1. CaBa2SeO6 in Fm-3m, #225, (110)-oriented surface, d_slab = 11.5 Å: HISS+SOC computed energy band gap 4.09 eV
2. NiPt6Co5 in Immm, #71: PBEsol computed energy band gap 0.00 eV
3. Hf2N2Se in P-3m1, #164: r2SCAN computed energy band gap 0.94 eV
4. CuPtNb, (11-20) slab, approximately 9 Å thick: v2-sregTM computed energy band gap 0.00 eV
5. AlNiTi2 in I4/mmm, #139: LDA computed energy band gap 0.00 eV
6. InAl3As4 in P1: r²SCAN+SOC computed energy band gap 1.62 eV
7. IrNiZr in Imma, #74: mBEEF computed energy band gap 0.00 eV
8. La3NPBi in P2_1/m, #11, (010)-oriented surface, d_slab = 8.6 Å: HSE06 computed energy band gap 0.96 eV